Simulation summary

| Compound | Case | Functional | Remark | Result |
|---|---|---|---|---|
| an isolated pair of neutral F and Ru atoms | lowest electronic state found, the interaction energy over the bare nuclei's repulsion | scalar-relativistic r²SCAN | not checked against measurements | Coulomb screening factor for atoms 1.1 Å apart 0.00529; Coulomb screening factor for atoms 1.2 Å apart 0.00308; Coulomb screening factor for atoms 1.3 Å apart 0.00150; Coulomb screening factor for atoms 1.4 Å apart 0.000411; Coulomb screening factor for atoms 1.5 Å apart -0.000306; Coulomb screening factor for atoms 1.6 Å apart -0.000797 |
| pair of neutral Rb and Hf atoms in vacuum | lowest state found, E_int/Vnn, with Vnn the nuclear repulsion energy | scalar-relativistic r²SCAN | not checked against measurements; lacks spin-orbit coupling, which matters here | Coulomb screening factor for atoms 1.1 Å apart 0.00416; Coulomb screening factor for atoms 1.2 Å apart 0.00301; Coulomb screening factor for atoms 1.3 Å apart 0.00221; Coulomb screening factor for atoms 1.4 Å apart 0.00162; Coulomb screening factor for atoms 1.5 Å apart 0.00120; Coulomb screening factor for atoms 1.6 Å apart 0.000883 |
| pair of neutral Ti and Br atoms in vacuum | lowest state found, E_int/Vnn, with Vnn the nuclear repulsion energy | scalar-relativistic r²SCAN | not checked against measurements | Coulomb screening factor for atoms 0.6 Å apart 0.0403; Coulomb screening factor for atoms 0.7 Å apart 0.0289; Coulomb screening factor for atoms 0.8 Å apart 0.0211 |
| an isolated pair of neutral O and Fe atoms | lowest electronic state found, the interaction energy over the bare nuclei's repulsion | scalar-relativistic r²SCAN | not checked against measurements | Coulomb screening factor for atoms 0.4 Å apart 0.113; Coulomb screening factor for atoms 0.45 Å apart 0.0900; Coulomb screening factor for atoms 0.5 Å apart 0.0700; Coulomb screening factor for atoms 0.6 Å apart 0.0424; Coulomb screening factor for atoms 0.7 Å apart 0.0262; Coulomb screening factor for atoms 0.8 Å apart 0.0166 |
| pair of neutral Ne and Ir atoms in vacuum | lowest state found, E_int/Vnn, with Vnn the nuclear repulsion energy | scalar-relativistic r²SCAN | not checked against measurements | Coulomb screening factor for atoms 0.6 Å apart 0.0335; Coulomb screening factor for atoms 0.7 Å apart 0.0224; Coulomb screening factor for atoms 0.8 Å apart 0.0154 |
| pair of neutral Ni and Ga atoms in vacuum | lowest state found, E_int/Vnn, with Vnn the nuclear repulsion energy | scalar-relativistic r²SCAN | not checked against measurements | Coulomb screening factor for atoms 0.6 Å apart 0.0352; Coulomb screening factor for atoms 0.7 Å apart 0.0242; Coulomb screening factor for atoms 0.8 Å apart 0.0165; Coulomb screening factor for atoms 0.9 Å apart 0.0111; Coulomb screening factor for atoms 1 Å apart 0.00750; Coulomb screening factor for atoms 1.1 Å apart 0.00497 |
| pair of neutral Nb and Pd atoms in vacuum | lowest state found, E_int/Vnn, with Vnn the nuclear repulsion energy | scalar-relativistic r²SCAN | not checked against measurements | Coulomb screening factor for atoms 0.7 Å apart 0.0238; Coulomb screening factor for atoms 0.8 Å apart 0.0159; Coulomb screening factor for atoms 0.9 Å apart 0.0105; Coulomb screening factor for atoms 1 Å apart 0.00704; Coulomb screening factor for atoms 1.1 Å apart 0.00473; Coulomb screening factor for atoms 1.2 Å apart 0.00316 |
| pair of neutral P and Cl atoms in vacuum | lowest state found, E_int/Vnn, with Vnn the nuclear repulsion energy | scalar-relativistic r²SCAN | not checked against measurements | Coulomb screening factor for atoms 0.15 Å apart 0.377; Coulomb screening factor for atoms 0.2 Å apart 0.290; Coulomb screening factor for atoms 0.25 Å apart 0.228; Coulomb screening factor for atoms 0.3 Å apart 0.186; Coulomb screening factor for atoms 0.35 Å apart 0.157; Coulomb screening factor for atoms 0.4 Å apart 0.131 |